Computed values

formula, system, theory, remark, ΔE_diss(0 K) [eV]
gas-phase dissociation AlCl(OiPr)⁺ (rearranged) → AlCl⁺ + OiPr, -, ωB97M-V//ωB97X-D3(BJ), not checked against measurements, 5.01
gas-phase dissociation BMe2(OH2)⁺ → BMe(OH2)⁺ + CH3, -, ωB97M-V//ωB97X-D3(BJ), not checked against measurements, 5.16
the gas-phase dissociation PH2I⁺ → PH2⁺ + I, -, ωB97M-V//ωB97X-D3(BJ), not checked against measurements, 2.51
formation of the ZnH⁻ product ion from gas-phase ZnH(SH)⁻ by SH loss, -, ωB97M-V//ωB97X-D3(BJ), not checked against measurements, 2.97
the gas-phase dissociation HfCp(OH)⁻ → HfCp⁻ + OH, -, ωB97M-V//ωB97X-D3(BJ), not checked against measurements, 5.71
reaction MnCl(CO)4⁺(g) → Mn(CO)4⁺(g) + Cl(g), -, ωB97M-V//ωB97X-D3(BJ), not checked against measurements; far from the other functionals; a ground state's spin is unsure, 3.23
reaction SiH2Br2⁺(g) → SiH2Br⁺(g) + Br(g), -, ωB97M-V//ωB97X-D3(BJ), not checked against measurements, 1.29
gas-phase dissociation Ti(MeCp)I3⁻ → Ti(MeCp)I2⁻ + I, -, ωB97M-V//ωB97X-D3(BJ), not checked against measurements; far from the other functionals, 2.77
MgBr + Cl⁺ dissociation channel of isolated MgClBr⁺, -, ωB97M-V//ωB97X-D3(BJ), not checked against measurements, 7.09
the gas-phase dissociation HfCp2⁺ → HfCp + Cp⁺, -, ωB97M-V//ωB97X-D3(BJ), not checked against measurements, 7.60
gas-phase dissociation HfF4(SMe2)⁺ (in loosely held pieces) → HfF4 + Me2S⁺, -, ωB97M-V//ωB97X-D3(BJ), not checked against measurements, 0.27
bond cleavage in isolated NbCl4(NCO)⁻ giving NbCl4 + NCO⁻, -, ωB97M-V//ωB97X-D3(BJ), not checked against measurements, 2.89
reaction VO2F⁺(g) → VO2⁺(g) + F(g), -, ωB97M-V//ωB97X-D3(BJ), not checked against measurements; the double hybrid and the other functionals disagree, 2.89
the gas-phase dissociation NiClBr⁺ → NiCl⁺ + Br, -, ωB97M-V//ωB97X-D3(BJ), not checked against measurements; a ground state's spin is unsure, 1.56
gas-phase dissociation NEt⁺ (rearranged) → C2H5⁺ + N, parent molecule: ethylnitrene, ωB97M-V//ωB97X-D3(BJ), not checked against measurements, 4.31
gas-phase dissociation Mo(O2CH)3⁺ → Mo(O2CH)2 + O2CH⁺ (rearranged), -, ωB97M-V//ωB97X-D3(BJ), not checked against measurements, 3.56
[Mg(NH2)]⁺ → [NH2]⁺ + Mg (gas phase), -, ωB97M-V//ωB97X-D3(BJ), not checked against measurements, 5.85
gas-phase dissociation AlBr3(PMe3)⁻ → AlBr3⁻ + PMe3, -, ωB97M-V//ωB97X-D3(BJ), not checked against measurements, 0.28
gas-phase dissociation In(CH2tBu)Cl2⁺ → InCl2 + CH2tBu⁺ (rearranged), -, ωB97M-V//ωB97X-D3(BJ), not checked against measurements; the ion is at best metastable, -0.10
the gas-phase dissociation RuO2(OH)2⁻ → RuO2(OH)⁻ + OH, -, ωB97M-V//ωB97X-D3(BJ), not checked against measurements, 2.49
ZrI + Cl⁺ dissociation channel of isolated ZrClI⁺, -, ωB97M-V//ωB97X-D3(BJ), not checked against measurements; a ground state's spin is unsure, 11.20
bond cleavage in isolated SiF(NH2)⁻ giving SiF + NH2⁻, -, ωB97M-V//ωB97X-D3(BJ), not checked against measurements; the ion is at best metastable, 3.62
SiH2I + H⁺ dissociation channel of isolated SiH3I⁺, -, ωB97M-V//ωB97X-D3(BJ), not checked against measurements, 7.85
the gas-phase dissociation CHF2O⁻ → HCOF⁻ + F, parent molecule: difluoromethoxy radical, ωB97M-V//ωB97X-D3(BJ), not checked against measurements, 5.45